{"compound": "Mg6Ga2N", "space_group": "P4/mmm", "system": "(100) surface", "method": "r2SCAN", "γ_surf [J m⁻²]": 0.90}
{"compound": "Tl2SnCl6", "space_group": "Fm-3m", "method": "Meep, on r²SCAN with the gap of HSE06", "ER of the wire-grid polarizer (WGP) at 193 nm [dB]": 19.7, "WGP transmission T (λ = 193 nm) [%]": 14}
{"compound": "half-Heusler TiNiPb", "space_group": "F-43m", "system": "(1 0 0) facet, spin-restricted", "method": "r2SCAN", "γ_surf [J m⁻²]": 1.72}
{"compound": "Cu2MgZrO4", "space_group": "C2/m", "method": "r2SCAN", "modulus of rigidity (G) [GPa]": 46, "elastic modulus (E) [GPa]": 123}
{"compound": "CaHgO2", "space_group": "C2/m", "method": "r²SCAN+rVV10", "magnetization M [μB per atom]": 0.00}
{"compound": "SrCoN", "space_group": "Cmcm", "method": "r2SCAN", "magnetization M [μB per atom]": 0.00}
{"compound": "Ti4V2O13", "space_group": "C2/c", "method": "HSE06", "calculated smallest valence-to-conduction band separation at the same k-point [eV]": 2.98}
{"compound": "Cu9Zn2Si2", "space_group": "I-43m", "method": "r2SCAN", "modulus of rigidity (G) [GPa]": 65, "elastic modulus (E) [GPa]": 170}
{"compound": "CsK2Na3Mo6O12", "space_group": "P-3m1", "system": "temperature: 300", "method": "Boltzmann equation in r²SCAN+U", "remark": "without scattering by spins", "κl,avg (300 K, phonon BTE, r2SCAN+U) [W/(m K)]": 10.63}
{"compound": "LaTcO5", "space_group": "Cmcm", "method": "r2SCAN", "modulus of rigidity (G) [GPa]": 21, "elastic modulus (E) [GPa]": 56}
{"compound": "CaAl2O4", "space_group": "R3", "method": "r2SCAN", "high-frequency dielectric constant": 2.15, "frequency of the lowest Γ-point optical mode [cm⁻¹]": 80, "max. Gamma-point phonon frequency (incl. LO/TO splitting) [cm⁻¹]": 990}
{"compound": "Ag3NOF10", "space_group": "P1", "system": "(21-1) surface", "method": "r²SCAN+rVV10", "γ_surf [J m⁻²]": 0.26}